Task: estimate the HISS result for a near-interface N-Ga3 dangling bond for HfO2 on GaN(0001) (1.2 Å into the GaN from interface 2, the N face, (000-1), of GaN against HfO2, total charge +1, reaction: among the atoms of N-H + H on an anion, a step that breaks N-H and O-H and forms N-H and O-H) (remark: one path at one site in one model; not checked against measurements).
Answer: EIS relative to isolated DB⁰ + H2(g) + h⁺ at the GaN VBM -4.51 eV and energy of the final state with respect to the bare neutral dangling bond, a free H2 molecule and a hole at the GaN valence band maximum -4.51 eV